First-principles data

With HSE, we obtain for Se substituting for As in zinc-blende AlAs (F-43m) (1 in 16) (remark: doubtful) a net spin moment of the cell of 0.001 μB and a largest spin moment on one atom of 0.000 μB.